Compound	Symmetry	Theory	Volume [Å³/atom]
Cu2Ge2MoTe5	P-1	r2SCAN+rVV10	25.9
Ti3Mn2N5	P4/nmm	r2SCAN	9.8
MnFeO2(OH)	Pbca	r2SCAN+U+rVV10	9.6
In3ScO3	P4/mmm	r2SCAN	15.8
Al4Ge3SiSe4	Pm	r2SCAN+rVV10	24.0
NbGe5	P2/c	r2SCAN	19.6
CoSb2Te5	P3	r2SCAN+rVV10	29.4
Y5Si2	Pmc21	r2SCAN	27.4